DFT results

Q: What does transition-state theory on r2SCAN+rVV10 give for a single Nb adatom on the Ir(100) surface (remark: this method missed its lab check on barriers; the prefactor is assumed, and may be tenfold off)?
A: The rate per path of exchange with a surface atom (25 °C) is 2.3e-10 s⁻¹, the rate per path of exchange with a surface atom (100 °C) is 6.2e-06 s⁻¹, the rate per path of exchange with a surface atom (250 °C) is 0.71 s⁻¹ and the rate per path of exchange with a surface atom (400 °C) is 450 s⁻¹.

Q: What does transition-state theory on r2SCAN+rVV10 give for a single Ti adatom on the Rh(100) surface (remark: this method missed its lab check on barriers; the program warned about an electronic state; the prefactor is assumed, and may be tenfold off)?
A: The rate per path of exchange with a surface atom (25 °C) is 1.1e-09 s⁻¹, the rate per path of exchange with a surface atom (100 °C) is 2.2e-05 s⁻¹, the rate per path of exchange with a surface atom (250 °C) is 1.7 s⁻¹ and the rate per path of exchange with a surface atom (400 °C) is 850 s⁻¹.

Task: estimate the transition-state theory on PBEsol with r2SCAN+rVV10's prefactor result for a single Ge adatom on W(100) (remark: the same calculation in r2SCAN+rVV10 missed its lab check on barriers; the prefactor is assumed, and may be tenfold off).
Answer: rate per path of exchange with a surface atom (25 °C) 1.5e-22 s⁻¹, rate per path of exchange with a surface atom (100 °C) 1.3e-15 s⁻¹, rate per path of exchange with a surface atom (250 °C) 1.1e-07 s⁻¹ and rate per path of exchange with a surface atom (400 °C) 0.0027 s⁻¹

Q: What does transition-state theory on RPBE with r2SCAN+rVV10's prefactor give for a single aluminum adatom on copper (110) subjected to 3% in-plane biaxial compression (remark: not checked against measurements; the adatom is metastable, as it's lower once it enters or rearranges the surface; the prefactor is assumed, and may be tenfold off; only a scale, as the barrier is under 3 kT)?
A: The rate per path of exchange with a surface atom (250 °C) is 7.9e+11 s⁻¹ and the rate per path of exchange with a surface atom (400 °C) is 1.3e+12 s⁻¹.

Q: What does transition-state theory on PBEsol with r2SCAN+rVV10's prefactor give for an isolated Co adatom on Mo(110) with 25% Pd in the top layer (remark: not checked against measurements; functionals disagree on its spin; the added element's arrangement is assumed; the prefactor is assumed, and may be tenfold off)?
A: The rate per path of exchange with a surface atom (25 °C) is 0.23 s⁻¹, the rate per path of exchange with a surface atom (100 °C) is 100 s⁻¹, the rate per path of exchange with a surface atom (250 °C) is 100000 s⁻¹ and the rate per path of exchange with a surface atom (400 °C) is 4.7e+06 s⁻¹.